Computed values

Pt4Ti3 (R-3, #148)
functional: DFT (r2SCAN)
minimum Ti–Pt interatomic distance: 2.60 angstrom
first-neighbor distance r(Pt–Pt): 2.70 angstrom

La2Mg16Rh (R3m)
functional: DFT (r2SCAN)
minimum Mg–Rh interatomic distance: 2.82 angstrom
first-neighbor distance r(Mg–Mg): 2.87 angstrom
minimum La–Rh interatomic distance: 2.98 angstrom
minimum La–Mg interatomic distance: 3.56 angstrom

ZnY2C (P63/mmc, #194)
functional: DFT (r2SCAN)
minimum Y–C interatomic distance: 2.49 angstrom
minimum Y–Zn interatomic distance: 3.16 angstrom

InMnPbCl5 (C2/c, #15)
functional: r2SCAN+U+rVV10
minimum Mn–Cl interatomic distance: 2.37 angstrom
minimum Pb–Cl interatomic distance: 2.80 angstrom
minimum In–Cl interatomic distance: 2.90 angstrom

KSbSeS (P-1)
functional: r2SCAN+rVV10
minimum Sb–S interatomic distance: 2.44 angstrom
minimum Sb–Se interatomic distance: 2.59 angstrom
minimum K–S interatomic distance: 3.18 angstrom

Cr3GeC (Cmcm, #63)
functional: DFT (r2SCAN)
minimum Cr–C interatomic distance: 1.99 angstrom
minimum Cr–Ge interatomic distance: 2.57 angstrom

W2ScAgO8 (P1, #1)
functional: DFT (r2SCAN)
minimum W–O interatomic distance: 1.73 angstrom
minimum Sc–O interatomic distance: 2.08 angstrom
minimum Ag–O interatomic distance: 2.23 angstrom

WLiSbO6 (Pbcn, #60)
functional: DFT (r2SCAN)
minimum W–O interatomic distance: 1.74 angstrom
minimum Sb–O interatomic distance: 1.98 angstrom
minimum Li–O interatomic distance: 2.09 angstrom

Pb3O(BO3)F (Pbcm)
functional: r2SCAN+rVV10
minimum B–O interatomic distance: 1.38 angstrom
minimum Pb–O interatomic distance: 2.18 angstrom
minimum Pb–F interatomic distance: 2.54 angstrom

double perovskite MoCrCa2O6
functional: r2SCAN+U
minimum Mo–O interatomic distance: 1.92 angstrom
minimum Cr–O interatomic distance: 1.97 angstrom
minimum Ca–O interatomic distance: 2.31 angstrom

C14H18CdO12S2 (P-1)
functional: r2SCAN+rVV10
minimum H–O interatomic distance: 0.98 angstrom
minimum H–C interatomic distance: 1.08 angstrom
minimum C–O interatomic distance: 1.23 angstrom
first-neighbor distance r(C–C): 1.38 angstrom
minimum O–S interatomic distance: 1.51 angstrom
minimum Cd–O interatomic distance: 2.27 angstrom

Pt2Ta3Ti3 (Pmm2, #25)
functional: DFT (r2SCAN)
minimum Ti–Ta interatomic distance: 2.53 angstrom
first-neighbor distance r(Ti–Ti): 2.53 angstrom
first-neighbor distance r(Ta–Ta): 2.56 angstrom
minimum Ti–Pt interatomic distance: 2.83 angstrom

TiMg2NaF8 (Cmmm, #65)
functional: r2SCAN+U
minimum Mg–F interatomic distance: 1.96 angstrom
minimum Ti–F interatomic distance: 1.96 angstrom
minimum Na–F interatomic distance: 2.15 angstrom

SnInTl2Br5 (Cmc21, #36)
functional: r2SCAN+rVV10
minimum Sn–Br interatomic distance: 2.89 angstrom
minimum In–Br interatomic distance: 3.12 angstrom
minimum Tl–Br interatomic distance: 3.18 angstrom

MoWTeSe2S (P3m1, #156)
functional: r2SCAN+rVV10
minimum Mo–S interatomic distance: 2.44 angstrom
minimum Mo–Se interatomic distance: 2.53 angstrom
minimum W–Se interatomic distance: 2.54 angstrom
minimum W–Te interatomic distance: 2.69 angstrom

Cu2NdPrO2S2 (P4mm, #99)
functional: DFT (r2SCAN)
minimum Nd–O interatomic distance: 2.32 angstrom
minimum Pr–O interatomic distance: 2.34 angstrom
minimum Cu–S interatomic distance: 2.40 angstrom